DFT results

compound, symmetry, case, method, result
w-aluminum nitride, -, "Bi-for-Al substitution, neutral", r2SCAN, on-site force constant of Bi (softest direction) 19.1 eV/Å²; on-site force constant of Bi (intermediate direction) 20.7 eV/Å²; on-site force constant of Bi (stiffest direction) 20.7 eV/Å²
zincblende Ge0.5Si0.5, -, "Bi-for-Ge substitution, ordered model, charge +1", PBEsol, on-site force constant of Bi (in any direction) 11.0 eV/Å²
B4 zinc(II) oxide, -, "Bi-for-Zn substitution, charge +1", r2SCAN, on-site force constant of Bi (softest direction) 16.6 eV/Å²; on-site force constant of Bi (intermediate direction) 18.0 eV/Å²; on-site force constant of Bi (stiffest direction) 18.0 eV/Å²
alpha-Al2O3, R-3c, "Bi on Al's site, neutral", r2SCAN, on-site force constant of Bi (softest direction) 18.2 eV/Å²; on-site force constant of Bi (intermediate direction) 31.9 eV/Å²; on-site force constant of Bi (stiffest direction) 31.9 eV/Å²
hexagonal gallium(III) nitride, -, "Bi-for-Ga substitution, neutral", PBEsol, on-site force constant of Bi (softest direction) 17.6 eV/Å²; on-site force constant of Bi (intermediate direction) 18.2 eV/Å²; on-site force constant of Bi (stiffest direction) 18.2 eV/Å²